- In solute at the CSL-matched Mo(110)‖Ru(0001) interface, most stable site, 1 solute atom per 1.05 nm² of interface area, commensurate at 15:16 surface cells, rotation 24.7°, ε(Ru) = 3% and 0.9%: r2SCAN (remark: an idealized interface, with no sites tried inside the Ru) shortest In-Ru distance from the solute 2.56 Å, shortest In-Mo distance from the solute 2.74 Å, Bader charge of the In solute 0.06 e, Voronoi volume of the In solute 17.1 Å³